Calculated properties

crystal  system  functional  remark  shortest bond from adsorbate Hf to surface Ni [Å]  shortest bond from adsorbate C to surface Ni [Å]  shortest bond from adsorbate N to surface Ni [Å]  largest change in Hf-C bond length on adsorption [Å]  largest change in Hf-N bond length on adsorption [Å]  largest change in C-C bond length on adsorption [Å]
CpHf(NMe2)3 + clean Ni(111) adsorption system  coverage 1.20 per nm², intact  r²SCAN+rVV10  partly dissociated, with a bond stretched by over 18%  2.63  1.98  2.08  2.634  0.101  0.054